Simulation summary

Compound	Space group	System	Theory	Remark	Result
CuAgAl$_{10}$	C2/m	-	r2SCAN+rVV10	-	density of states within about 0.4 eV of the Fermi level 0.363 states/eV per atom
Y2Se3	Fddd	-	PET-OMAD-S (machine-learned potential)	-	volume 27.8 Å³/atom
BaPtBiO$_{6}$	P312	-0.5% uniaxial strain along [11-20]	MACE-MPA-0 (machine-learned potential)	without LO-TO splitting	highest zone-center phonon 566 cm-1
Na$_{2}$HgSiSe$_{4}$	I$\bar{4}$2m	-	HISS	-	volume 24.1 Å³/atom